Computed values

tetragonal Cd₄SeSPo₂ (space group I4̄)
functional: r²SCAN-L
calculated VBM–CBM gap: 0.21 eV

rhombohedral Mg₅Y(101̄0) surface (space group R32), film 8.0 angstroms in thickness
functional: DFT (PBEsol)
γ_surf: 0.86 J/m2

tetragonal Ti₂MoSi₂ (space group P4/mbm), Cr(Mo), substituted fraction x = 1/6
functional: DFT (LDA)
mean density of states in a window of roughly ±0.4 eV centred on EF: 0.550 states/eV per atom

trigonal CoRe₂O₈ (space group P3̄m1), free-standing 2D crystal, number of layers: 1
functional: hybrid DFT (HSE06)
largest on-site spin moment: 2.724 Bohr magnetons

rhombohedral Sc₇CoBr₁₂ (space group R3̄), Se(Br) (site 1 of 2), 8.33% Se-doped
functional: r²SCAN+rVV10
total spin magnetic moment of the cell: 1 Bohr magnetons
largest on-site spin moment: 0.271 Bohr magnetons

monoclinic Mg₃Cd₃S₄Te₂ (space group Pm), neutral Cd(Mg) (site 1 of 3), pure-element reservoirs, 48-atom supercell
functional: DFT (PBEsol)
formation energy E_f: 1.34 eV

Ru₂Co₂NiSi₁₀, (110)-oriented slab, approximately 9 Å thick, indexed in the unit cell of the ordered structure
functional: DFT (PBEsol)
lattice parameter a: 6.636 Å
unit-cell edge length b: 6.795 Å
average nearest-neighbor distance: 2.288 Å
thickness excluding van der Waals radii: 8.585 Å

tetragonal AuCu₄Zn₄ (space group I4/mmm), Ag(Zn), substituted fraction x = 1/12
functional: hybrid DFT (HSE06)
remark: doubtful
energy of substitution: 0.33 eV

trigonal RaCd₂Sb₂ (space group P3̄m1), Au(Cd), substituted fraction x = 1/12
functional: hybrid DFT (HSE06)
remark: doubtful: it includes the strain energy of another functional's geometry
energy of substitution: 0.78 eV

monoclinic Ta₄NbMo₂C₇ (space group Cm), neutral Mo(Ta) (site 3 of 4), 42-atom supercell
functional: GAM
mean density of states in a window of roughly ±0.4 eV centred on EF: 0.384 states/eV per atom

triclinic Bi₂Sb₄STe₈ (space group P1), As(Bi) (next to 2 S and 4 Te), substituted fraction x = 1/4
functional: OFR2
remark: doubtful: it includes the strain energy of another functional's geometry
energy of substitution: 0.76 eV

Zr4Ag3 (space group I4/mmm), (100) surface, 8.4 Å film
functional: DFT (r2SCAN)
work function: 3.38 eV